First-principles data

According to DFT (r2SCAN), Ta3W5 [No. 65] has a ρ(300 K) of 4.3 μΩ-cm.
At the DFT (r2SCAN) level, HfTiCN [P-6m2] shows a ρ(300 K) of 43.8 μΩ-cm.
At the DFT (r2SCAN) level, Pd4CuIn3 [No. 123] shows a ρ(300 K) of 8.6 μΩ-cm.
At the DFT (r2SCAN) level, vanadium monosulfide (VS) [No. 187] (lattice parameters set to TiS values) shows a ρ(300 K) of 29.2 μΩ-cm.
According to DFT (r2SCAN), BaNi2Si [Pmmn] has a ρ(300 K) of 18.5 μΩ-cm.
At the DFT (r2SCAN) level, Hf6CO2 [No. 162] shows a ρ(300 K) of 124.4 μΩ-cm.
At the DFT (PBEsol) level, AlLaSn [No. 139] shows a ρ(300 K) of 46.8 μΩ-cm.
According to DFT (PBEsol), Ti3C2Ge [No. 194] (biaxially strained by +0.8% in the (0001) plane) has a ρ(300 K) of 15.5 μΩ-cm. In the lab, unstrained Ti3C2Ge (312 MAX phase, P63/mmc) shows a resistivity of 28 μΩ cm (300 K).
According to DFT (r2SCAN), ZrVCu2Ge4 [P4mm] (on the lattice of NbVCu2Ge4) has a ρ(300 K) of 28.1 μΩ-cm.
According to DFT (PBEsol), Mo2Rh [No. 139] has a ρ(300 K) of 8.9 μΩ-cm.
At the DFT (r2SCAN) level, CaNiSi3 [No. 107] shows a ρ(300 K) of 18.5 μΩ-cm.
According to DFT (PBEsol), Sc2Au2CuZnAl2 [No. 115] has a ρ(300 K) of 20.5 μΩ-cm.
According to DFT (PBEsol), Nb3Au [Cmmm] has a ρ(300 K) of 15.9 μΩ-cm.
According to DFT (PBEsol), W4V2CN5 [No. 156] has a ρ(300 K) of 29.8 μΩ-cm.
According to DFT (PBEsol), alpha-scandium has a ρ(300 K) of 40.1 μΩ-cm. In experiments on it, the resistivity is 61 μΩ cm (hexagonal close packed, 293 K).
At the DFT (PBEsol) level, HfTiNbZn [No. 99] shows a ρ(300 K) of 40.1 μΩ-cm.
According to DFT (r2SCAN), Zr4SiC2P [No. 187] has a ρ(300 K) of 46.7 μΩ-cm.
At the DFT (r2SCAN) level, TaNbVSi6 [No. 3] shows a ρ(300 K) of 36.2 μΩ-cm.
At the DFT (PBEsol) level, ZrNbN2 [No. 51] shows a ρ(300 K) of 25.7 μΩ-cm.
At the DFT (r2SCAN) level, LaCuGe2Si [I4mm] shows a ρ(300 K) of 19.3 μΩ-cm.
According to DFT (PBEsol), BaY2S3 [No. 164] has a ρ(300 K) of 24.1 μΩ-cm.
At the DFT (PBEsol) level, BaNiSn3 [I4mm] (on the lattice of SrNiSn3) shows a ρ(300 K) of 17.9 μΩ-cm.
According to DFT (r2SCAN), copper (Cu) (+1.5% biaxial strain parallel to (110), zero out-of-plane strain) has a ρ(300 K) of 1.8 μΩ-cm. As measured, unstrained Cu (Fm-3m) has a resistivity of 1.724 μΩ cm (293 K).
According to DFT (r2SCAN), NbZrCN [No. 160] has a ρ(300 K) of 32.4 μΩ-cm.